crystal & space group & case & theory & remark & result \\
\hline
PbO + O⁺ + 2e⁻ channel in the electron ionization of gas-phase PbO2 & - & - & CCSD(T)//ωB97X-D3(BJ) & not checked against measurements; some of this molecule's thresholds have a large triples correction & thermochemical threshold energy at 0 K 15.18 eV \\
freestanding (110)-oriented HfO2 thin film 8 cation layers thick, cut from the ferroelectric orthorhombic Pca2_1 phase & - & c as the polar axis, uptake of 2 H2O per surface in a 36 Å² cell & LDA on r²SCAN+rVV10 geometries & not checked against measurements & energy relative to the bulk monoclinic (P21/c) phase and free H2O at 0 K 42.1 meV per cation; energy of the crystal that it was cut from relative to the bulk monoclinic (P21/c) phase 48.6 meV per cation \\
zinc-blende AlP & F-43m & C(P) defect, q = -1 & DFT (r2SCAN) & - & on-site force constant of C (in any direction) 16.0 eV/Å² \\
Ru & P63/mmc & free-standing 1.17 nm thick (10-10) film, 10 atomic layers, both faces Ru-terminated and cut 0.78 Å above the next layer, with 8.7 N atoms/nm² adsorbed in an ordered layer on the top face & DFT (r2SCAN) & magnetic here, unlike the bulk, perhaps spuriously; functionals differ widely on its moments & density of states at the Fermi level (per atom of the conductor) 1.04 states/(eV atom) \\
pristine surface of amorphous Al2O3 & - & C atom (in CH3; bonded to 3 H, and to Al of the surface) of reacted AlMe3 (split into C2H6Al (on Al and O) and CH3 (on Al)), 0.90 nm⁻² coverage & r²SCAN on r²SCAN+rVV10 geometries & one small patch, and a learned potential made the glass; other products may be lower & Bader charge of C (ground state) -0.60 e; Bader charge of C (with the core hole, counting its charge) -1.33 e; adsorbate's gain of Bader electrons with the core hole (which overstates the charge transfer) 0.17 \\
alpha-quartz SiO2 & - & S(O)–C(O) complex, q = 0 & DFT (r2SCAN) & - & Bader charge of O (one atom 3.2 Å from the defect's centre) -1.61 e; Bader charge of Si (one atom 3.4 Å from the defect's centre) 3.06 e; Bader charge of O (one atom 3.5 Å from the defect's centre) -1.62 e; Bader charge of O (one atom 3.6 Å from the defect's centre) -1.62 e; Bader charge of O (one atom 3.9 Å from the defect's centre) -1.62 e; Bader charge of O (one atom 4.0 Å from the defect's centre) -1.61 e \\
heavily tellurium-doped Si3Ge (P-4m2) with 4.17% silicon-site substitution (1.5×10²¹ cm⁻³) & - & ordered alloy, periodic array of neutral dopants, site beside 2 Si and 2 Ge, at the undoped r2SCAN lattice, site symmetry mm2, no spin-orbit coupling & DFT (r2SCAN) & not checked against measurements; another form is close in energy, and other methods may prefer it & Fermi level above the conduction band edge (undoped host with as many electrons in rigid bands) 0.718 eV; density of states at the Fermi level (undoped host with as many electrons in rigid bands) 9.8e+21 per eV per cm³ \\
Σ9 (221)[1-10] symmetric tilt grain boundary in bcc W & - & - & PBEsol + Landauer transport & the same calculation in r2SCAN missed its lab check; may not be converged & specific resistance 1.69 fΩ m²; mean electron reflection probability 60.8 %; Landauer conductance per area 0.3600 ×10¹⁵ S/m² \\
clean TiN(100) & - & reaction Mo(cht)(CO)3 → Mo(cht)(CO)2* + CO* (Mo(cht)(CO)3 = tricarbonyl(cycloheptatriene)molybdenum) at a full inhibitor layer of butanethiol (bound by BuSH → C4H9S* + ½ H2; 5.6 per nm²), less one molecule per cell,, supercell area 1.78 nm², p_gas = 10 Pa & transition-state theory on rev-vdW-DF2//r²SCAN+rVV10 & not checked against measurements; from a constrained structure, not a true saddle; the final products' energy is unknown; the reference layer relaxed to a lower form; with estimated vibrations & log10 of the net rate per site in s⁻¹, ignoring competing reactions (150 °C) -51.0; log10 of the net rate per site in s⁻¹, ignoring competing reactions (250 °C) -41.9; log10 of the net rate per site in s⁻¹, ignoring competing reactions (350 °C) -35.6 \\
W lattice-matched in-plane to an Ir(100) substrate & - & - & RPBE & the same calculation in r2SCAN+rVV10 missed its lab check on wetting & energy per atom to add monolayer 1 from the unstrained bulk metal (negative if it wets) 0.33 eV; energy per atom to add monolayer 2 from the unstrained bulk metal 0.06 eV; energy per atom to add monolayer 3 from the unstrained bulk metal 0.47 eV; change in surface energy from the first monolayer, against the bulk metal 0.69 J/m²; binding energy per atom of the first monolayer against free atoms (positive if bound) 7.33 eV; energy per atom to bury the first monolayer under the substrate's top layer -1.14 eV \\
diamond cubic Si & - & La(Si) defect & DFT (r2SCAN) & - & unpaired electrons (charge +1) 0.0; unpaired electrons (charge 0) 1; unpaired electrons (charge -1) 0.0; local moment on the La atom (charge 0, in its PAW sphere) 0.03 μB \\
e + SiF3I → I + SiF3+ + 2e (dissociative ionization, gas phase) & - & - & B2GP-PLYP-D3(BJ)//ωB97X-D3(BJ) & not checked against measurements & thermochemical threshold energy at 0 K 12.45 eV \\
Sc_Al at the Al3Sc(111)//Ru(0001) CSL interface & - & 1 antisite per 0.87 nm², 3:13 surface-cell coincidence, twist 16.1°, Ru strain 2.7% and 2.7% & RPBE & the same calculation in r2SCAN missed its lab check; an idealized interface, with no sites tried inside the Ru; the conductor would break within itself first & Rice-Wang change in the work of separation per antisite atom (negative if embrittling) (antisite atom on the Ru fracture surface) -0.13 eV \\
tetragonal GeO2 & - & H(i)–V(Ge) complex, charge -3, atom: O with 2 Ge at 1.76 Å, 2.0 Å from the defect & DFT (r2SCAN) & - & Bader charge of O (ground state) -1.27 e; change in the Bader charge of O (from the perfect crystal) 0.02 e \\
a single Cu adatom on one layer of pseudomorphic W on Ta(110) & - & - & DFT (PBEsol) & the same calculation in r2SCAN+rVV10 missed its lab check on metal adatoms; the added element's arrangement is assumed & adsorption energy from the free atom (negative if bound) -3.820 eV \\
splitting of surface-bound TiI2 into surface-bound TiI and one iodine adatom on the silicon/titanium-terminated (131) face of C54 TiSi2 (a-axis shortest, c-axis longest) & - & - & r²SCAN+rVV10//rev-vdW-DF2 & this method puts whole depositions too far uphill & reaction energy (each species adsorbed separately) 0.69 eV \\
rutile TiO2 & P42/mnm & Fe on Ti's site, charge +1, spin 3/2, about C2v symmetry, nucleus: O with 3 Ti at 1.92 to 2.03 Å, 3.54 Å from the atom with the most spin, mean of 2 alike & PBEsol on HSE06 geometries & this charge is never the stable one; the ground state is unsure & isotropic ¹⁷O hyperfine coupling a -0.23 MHz; axial ¹⁷O hyperfine coupling b (A∥ = a + 2b) -0.64 MHz; net spin on the atom (in its Voronoi cell) 0.010 electrons \\
gas-phase dissociative electron attachment e⁻ + mmp → Me2CO + CH2OMe⁻ (rearranged) & - & parent molecule: 1-methoxy-2-methyl-2-propoxyl radical & PBE0-D3(BJ)//ωB97X-D3(BJ) & not checked against measurements & thermochemical threshold energy at 0 K -1.66 eV \\
amorphous mixed oxide of indium, gallium and zinc in the atomic proportions 4:1:1 & - & In atom (bonded to 5 O; 3.93 Å from the defect) at an O vacancy (charge +2; the missing O was bonded to 2 In and 2 Ga; nearest metals Ga at 2.2 Å, In at 2.3 Å, In at 2.5 Å, Ga at 2.8 Å and Zn at 3.3 Å) & HSE06 on r²SCAN geometries & such values missed their lab check, which had only other elements; a learned potential made the glass; includes a lasting rearrangement of the glass & quadrupole coupling C_Q of ¹¹⁵In 214 MHz \\
P21/c ZrO2 co-doped with 6.25% Gd and 3.12% Ti on the cation sublattice, charge-compensated by vacancies on 1.56% of O sites & - & cell and ions relaxed to zero stress, single Zr29Gd2TiO63 SQS cell & r²SCAN+rVV10 & not checked against measurements & energy relative to the polar Pca21 phase -29.2 meV per formula unit \\
dissociative electron attachment to gas-phase GeH2Cl yielding GeH2⁻ + Cl & - & - & ωB97M-V//ωB97X-D3(BJ) & not checked against measurements & thermochemical threshold energy at 0 K 1.97 eV \\
CoSi2 & Fm-3m & isolated 0.75 nm thick (110) slab, thickness: 4 atomic layers, top-side adsorbate: ordered Cl at 5 atoms/nm², temperature: 300 K, transport direction: [1-10], partitioning: atomic-sphere projection & DFT (r2SCAN) & - & share of the ballistic conductance (on the adsorbed Cl) 1.8 %; share of the ballistic conductance (layer 1 from the top, Co/Si) 24.1 %; share of the ballistic conductance (layer 2 from the top, Co/Si) 19.3 %; share of the ballistic conductance (layer 3 from the top, Co/Si) 19.0 %; share of the ballistic conductance (layer 4 from the top, Co/Si) 35.9 % \\
4H-SiC & P63mc & As on Si's site next to a vacancy of C, 4H polytype, charge -1, on the C site with 4 Si at 1.89 Å and the Si site with 4 C at 1.89 to 1.90 Å, atom: As with 3 C at 1.99 to 2.00 Å, part of the defect & PBEsol ΔSCF on r²SCAN geometries & such values missed their lab check & core-level As 3d binding-energy shift (relative to As on Si's site at charge +1) -2.06 eV \\
gas-phase reaction WBr4 + H2 → WHBr3 + HBr & - & - & CCSD(T)//ωB97M-V & not checked against measurements; oxidative addition wasn't searched & activation enthalpy at 298 K (one step, from separated reactants) 117.7 kJ/mol \\
Rb + Au system (two neutral atoms in free space) & - & lowest state found, referenced to the free atoms & scalar-relativistic MP2 & not checked against measurements & interaction energy (1.8 Å apart) 6.574 eV; interaction energy (2 Å apart) 1.696 eV; interaction energy (2.2 Å apart) -0.691 eV; interaction energy (2.4 Å apart) -1.912 eV \\
polar orthorhombic (Pca21) ZrO2 with Ti on 25% of the cation sites & - & unstressed, one Zr24Ti8O64 special quasi-random structure, single-domain, long axis labelled 1, positive 3 along the polarization relative to the fluorite parent phase & r²SCAN+rVV10 & not checked against measurements & elastic constant C11 108 GPa; elastic constant C22 322 GPa; elastic constant C33 312 GPa; elastic constant C23 85 GPa; elastic constant C13 -12 GPa; elastic constant C12 26 GPa \\
SiCl4 on the unhydroxylated clean wz-ZnO(10-10) surface & - & coverage 0.75 × 10¹⁴ cm⁻², molecular state & rev-vdW-DF2//r²SCAN+rVV10 & not checked against measurements; at best metastable, as a reacted form is lower in r2SCAN+rVV10 & adsorption energy (negative if bound) -0.54 eV \\
non-crystalline WO3 bearing 4.1 surface OH per nm² to mimic the native oxide of W metal in comparison with non-crystalline HfO2 bearing 6.7 surface OH per nm² & - & initial uptake of tetrakis(dimethylamido)hafnium after the inhibitor bis(dimethylamino)dimethylsilane (100 Pa; a full layer wherever it stays), precursor supplied at 10 Pa & transition-state theory on HSE06-D3(BJ)//r²SCAN+rVV10 (no better than guessing on published processes) & r2SCAN+rVV10 missed its lab check on sticking probabilities; first steps on ideal surfaces, not a film's selectivity; one patch of a glass that a learned potential made; the limits are for a further step that takes 1 s or no time; this approach missed its lab check on selectivity; uptake on HfO2 is rough; uptake on oxidised W is rough & lower limit of log10 of the uptake rate on oxidised W over that on HfO2 (150 °C) -11.5; lower limit of log10 of the uptake rate on oxidised W over that on HfO2 (250 °C) -9.0; lower limit of log10 of the uptake rate on oxidised W over that on HfO2 (350 °C) -7.3; upper limit of log10 of the uptake rate on oxidised W over that on HfO2 (150 °C) -6.5; upper limit of log10 of the uptake rate on oxidised W over that on HfO2 (250 °C) -4.9; upper limit of log10 of the uptake rate on oxidised W over that on HfO2 (350 °C) -3.7 \\
zinc-blende AlAs & F-43m & N on As's site, neutral & hybrid DFT (HSE06) & - & distance from N to Al (the 4 nearest Al) 2.03 Å; stretching force constant between N and Al (the 4 nearest Al) 3.0 eV/Å² \\
SiF* on Ir(111) & - & surface cell area 1.03 nm² & optB88-vdW//rev-vdW-DF2 & at best metastable in rev-vdW-DF2; lies above a mixture of thinner and denser layers in rev-vdW-DF2 & mean formation energy per adsorbate (13.6 per nm², against HF(g), SiH4(g) and H2(g)) -1.88 eV \\
gas-phase reaction SnCl3(NHiPr) → SnCl3(NH2) + propene & - & - & CCSD(T)//PBE0-D3(BJ) & not checked against measurements & reaction enthalpy at 298 K 71.4 kJ/mol \\
TaC & Fm-3m & interstitial B diffusion & DFT (r2SCAN) & not checked against measurements & migration barrier for diffusion in three dimensions (without zero-point energy) 1.28 eV; migration barrier for diffusion in three dimensions (with zero-point energy) 1.27 eV \\